- 4H-SiC (space group P63mc), interstitial N, 4H polytype, neutral, 1 unpaired electron: r2SCAN + T-matrix (remark: not checked against measurements; leaves out scattering by the defect's spin or reorientation) lowest resonant phonon-scattering frequency (sharp or broad, from the scattering phase shifts) 6.6 THz